First-principles data

Within DFT (PBEsol), zinc-blende CdSe in F-43m is found to have a Γ-point frequency of the computational cell's topmost phonon branch of 183.5 cm⁻¹.

Within PET-MAD-S 1.6 (machine-learned potential), Be2 Li3 Na1 S2 Te2 in Cm, no. 8 is found to have a Γ-point frequency of the computational cell's topmost phonon branch of 601.5 cm⁻¹.

Mg3 O1 S1 Se1 in Cc, no. 9 was studied in HSE06 hybrid DFT, where its Γ-point frequency of the computational cell's topmost phonon branch equals 523.0 cm⁻¹ and its ΔH_mix relative to Mg3S2Se (Cc) and Mg3O2Se (Cc) equals 47.60 meV/atom.

O2 Si1 in C2/m, no. 12 was studied in DFT (PBEsol), where its Γ-point frequency of the computational cell's topmost phonon branch equals 959.5 cm⁻¹.

Ba2 O6 Sb1 Sc1 in Fm-3m, no. 225 was studied in HSE06 hybrid DFT, where its Γ-point frequency of the computational cell's topmost phonon branch equals 765.2 cm⁻¹.

Within HSE06+D3, Ga1 In1 S6 Sc2 in Pm, no. 6 is found to have a Γ-point frequency of the computational cell's topmost phonon branch of 399.7 cm⁻¹ and a ΔH_mix relative to ScInS3 (P21/m) and ScGaS3 (P21/m) of 7.842 meV/atom.

Within r2SCAN meta-GGA, Na3 S2 Se2 Ta1 in Fmm2, no. 42 is found to have a Γ-point frequency of the computational cell's topmost phonon branch of 419.1 cm⁻¹ and a ΔH_mix relative to Na3TaS4 (I-42m) and Na3TaSe4 (I-42m) of 0.875 meV/atom.

Within r2SCAN meta-GGA, Ge1 P4 Sn1 Zn2 in I-4, no. 82 is found to have a Γ-point frequency of the computational cell's topmost phonon branch of 374.7 cm⁻¹.

Within r2SCAN+D4, zinc-blende SrO in F-43m is found to have a Γ-point frequency of the computational cell's topmost phonon branch of 426.3 cm⁻¹.

Within DFT (PBEsol), Au1 Br2 Cs3 in Immm, no. 71 is found to have a Γ-point frequency of the computational cell's topmost phonon branch of 77.75 cm⁻¹.

Within PET-OMat-S (machine-learned potential), Al1 Ba1 Si1 Zn2 in Fmm2, no. 42 is found to have a Γ-point frequency of the computational cell's topmost phonon branch of 294.7 cm⁻¹.

As1 In2 N1 in P4/mmm, no. 123 was studied in SevenNet-0 (machine-learned potential), where its Γ-point frequency of the computational cell's topmost phonon branch equals 228.6 cm⁻¹.

Within SOGGA, Au1 Ca1 Sb1 Sr1 in I-4m2, no. 119 is found to have a Γ-point frequency of the computational cell's topmost phonon branch of 191.2 cm⁻¹ and a ΔH_mix relative to Sr2AuSb (Fm-3m) and Ca2AuSb (Fm-3m) of 13.17 meV/atom.

Mg4 S2 Se1 Te1 in Cm, no. 8 was studied in r2SCAN meta-GGA, where its Γ-point frequency of the computational cell's topmost phonon branch equals 330.6 cm⁻¹.

AgBi2PO6 in P2/m was studied in HSE06 hybrid DFT, where its Γ-point frequency of the computational cell's topmost phonon branch equals 611.6 cm⁻¹.

Ge3 O8 Si1 in P1, no. 1 was studied in MACE-MPA-0+D3(BJ) (machine-learned potential), where its Γ-point frequency of the computational cell's topmost phonon branch equals 975.1 cm⁻¹.

Within r2SCAN meta-GGA, As1 Na1 Sr1 Zn1 in Imm2, no. 44 is found to have a Γ-point frequency of the computational cell's topmost phonon branch of 166.2 cm⁻¹.

Within rev-vdW-DF2, Pt1 S6 Se2 in C2/m, no. 12 is found to have a Γ-point frequency of the computational cell's topmost phonon branch of 334.0 cm⁻¹.

C1 Hf3 in Immm, no. 71 was studied in MACE-MPA-0 (machine-learned potential), where its Γ-point frequency of the computational cell's topmost phonon branch equals 545.1 cm⁻¹.

Within r2SCAN meta-GGA, In4 S2 Se1 Te3 in P1, no. 1 is found to have a Γ-point frequency of the computational cell's topmost phonon branch of 336.9 cm⁻¹ and a ΔH_mix relative to In2STe2 (Imm2) and In2SSe2 (Imm2) of 5.056 meV/atom.

Al3 Pt2 Ru1 in P4/mmm, no. 123 was studied in PET-MAD-S 1.6 (machine-learned potential), where its Γ-point frequency of the computational cell's topmost phonon branch equals 406.7 cm⁻¹.

Ag1 Al2 Br8 Cu1 in C2, no. 5 was studied in r2SCAN meta-GGA, where its Γ-point frequency of the computational cell's topmost phonon branch equals 406.0 cm⁻¹.

Within PET-MAD-S 1.6 (machine-learned potential), SrMgAg2Al2 in C2/m is found to have a Γ-point frequency of the computational cell's topmost phonon branch of 290.4 cm⁻¹.

stannite Ag2ZnSnS4 was studied in r2SCAN meta-GGA, where its Γ-point frequency of the computational cell's topmost phonon branch equals 337.6 cm⁻¹.

H2 Se1 Te1 Tl2 in P-1, no. 2 was studied in r2SCAN+D3(BJ), where its Γ-point frequency of the computational cell's topmost phonon branch equals 4342 cm⁻¹ and its ΔH_mix relative to TlHSe (P-1) and TlHTe (P-1) equals 4.642 meV/atom.

Within rVV10, Mo1 Te4 W1 in P-6m2, no. 187 is found to have a Γ-point frequency of the computational cell's topmost phonon branch of 272.3 cm⁻¹.

Within MACE-MPA-0 (machine-learned potential), Al1 Nb1 O4 in I-4m2, no. 119 is found to have a Γ-point frequency of the computational cell's topmost phonon branch of 882.0 cm⁻¹.

As1 Ba1 Br1 Sr1 in R3m, no. 160 was studied in DFT (PBEsol), where its Γ-point frequency of the computational cell's topmost phonon branch equals 153.0 cm⁻¹.

HfCl2I2 in P2/c was studied in rVV10, where its Γ-point frequency of the computational cell's topmost phonon branch equals 288.5 cm⁻¹.

Within BLYP, zincblende PbTe is found to have a Γ-point frequency of the computational cell's topmost phonon branch of 93.85 cm⁻¹.

Ag2Sc2SSe3 in C2 was studied in r2SCAN meta-GGA, where its Γ-point frequency of the computational cell's topmost phonon branch equals 342.8 cm⁻¹.

AgMnInTe3 in P1 (-3% biaxial strain in the (100) plane) was studied in r2SCAN meta-GGA, where its Γ-point frequency of the computational cell's topmost phonon branch equals 204.4 cm⁻¹, its maximum site-projected spin moment equals 4.429 Bohr magnetons, its energy difference ΔE with respect to the unstrained lattice equals 9.347 meV/atom and its average in-plane stress (tensile positive) equals -1.499 GPa.